First-principles data

According to r2SCAN+U, the lanthanum magnesium chromium oxide La2MgCrO6 in P-1, #2 has an elastic stiffness constant C44 of 81.0 GPa, an elastic stiffness constant C55 of 90.5 GPa, an elastic stiffness constant C66 of 98.8 GPa, an elastic stiffness constant C14 of 22.2 GPa, an elastic stiffness constant C15 of -25.7 GPa and an elastic stiffness constant C16 of -2.9 GPa.
At the r2SCAN+rVV10 level, K3CdCl5 in I4/mcm shows a conduction-band effective mass of 0.57 m_0.